Q: What does MACE-MPA-0 (machine-learned potential) give for Ba₂MnSnO₆ [No. 164]?
A: The lowest optical phonon at the zone centre (negative if imaginary) is 39.53 cm⁻¹.